{"formula": "reaction RuCp2* → Ru(cyclo[CCHCHCHCH])(Cp)* + H* on Ru(10-15) precovered with 8.9 NH per nm²", "case": "slab area 1.69 × 10⁻¹⁴ cm² per cell", "xc": "optB88-vdW//rev-vdW-DF2", "remark": "the same calculation in rev-vdW-DF2 missed its lab check on clean surfaces' barriers; any barrier to entering the layer is left out", "transition-state energy referenced to the vapor-phase reactant [eV]": -0.28}
{"formula": "dissociation step Mo(CH2CHCHCH2)3(ad) → Mo(CH2CHCHCH2)2(ad) + CH2CHCHCH2(ad) on Mo(110) precovered with 1.7 × 10¹⁴ CH2CHCHCH2/cm²", "case": "slab area 1.75 × 10⁻¹⁴ cm² per cell", "xc": "RPBE//rev-vdW-DF2", "remark": "the barrier may be far too high, as the path may not begin at the reactant's lowest pose; a lower path, on which other bonds change too, may exist; any barrier to entering the layer is left out; only an estimate, as no saddle converged", "transition-state energy referenced to the vapor-phase reactant [eV]": 1.54}
{"formula": "Ir(hfac)(CO)2* → Ir(CF3C(O)CC(CF3)O)(CO)2* + H* on Ir(111) + 4.3 C2H5/nm²", "case": "1.61 nm² cell, hfac: hexafluoroacetylacetonate", "xc": "r2SCAN+rVV10//rev-vdW-DF2", "remark": "the same calculation in rev-vdW-DF2 missed its lab check on clean surfaces' barriers; the barrier may be too high, as the path starts above the reactants' lowest state; any barrier to entering the layer is left out", "transition-state energy referenced to the vapor-phase reactant [eV]": -1.03}
{"formula": "the reaction Ti(N(CH3)2)3(Cp)* → Ti(CH3NCH2)(N(CH3)2)2(Cp)* + H* on Si-terminated C54-TiSi2(111) precovered with 17.6 Ti per nm²", "case": "1.82 nm² cell", "xc": "r2SCAN+rVV10//rev-vdW-DF2", "remark": "the same calculation in rev-vdW-DF2 missed its lab check on clean surfaces' barriers; the program warned about an electronic state", "transition-state energy referenced to the vapor-phase reactant [eV]": -3.32}
{"formula": "BH3* → BH2* + H* on Rh(111) precovered with 1.3 hfac nm⁻²", "case": "1.57 nm² cell, hfac: hexafluoroacetylacetonate", "xc": "rev-vdW-DF2", "remark": "this method missed its lab check on clean surfaces' barriers; any barrier to entering the layer is left out", "transition-state energy referenced to the vapor-phase reactant [eV]": -2.59}
{"formula": "reaction SiH3Cl* → SiH2Cl* + H* on Si-terminated CoSi2(111) precovered with 2.7 Me-amd per nm²", "case": "1.49 nm² cell, Me-amd: N,N'-dimethylacetamidinate", "xc": "optB88-vdW//rev-vdW-DF2", "remark": "the same calculation in rev-vdW-DF2 missed its lab check on clean surfaces' barriers; the layer has a lower arrangement that the search missed; any barrier to entering the layer is left out; DFT didn't follow the whole path", "transition-state energy referenced to the vapor-phase reactant [eV]": -0.37}